formula	symmetry	case	functional	remark	nuclear quadrupole coupling constant of ⁴⁵Sc [MHz]
ferroelectric orthorhombic HfO2	-	Mg_Hf-Sc_Hf associate, charge 0, spin 1/2, about C1 symmetry, nucleus: Sc with 6 O at 2.02 to 2.26 Å, part of the defect, 4.17 Å from the atom with the most spin	r2SCAN on HSE06 geometries	not checked against measurements; a lower, rearranged state exists; the electron may be partly the host's own; the sign means little, as η is near 1	-18.3
cubic Y2O3	Ia-3	Sc_Y, charge +1, spin 1/2, on the Y site with 6 O at a mean 2.28 Å, about C1 symmetry, nucleus: Sc with 6 O at 2.07 to 2.29 Å, part of the defect, 2.29 Å from the atom with the most spin	DD-PBE0 on HSE06 geometries	not checked against measurements	-23.2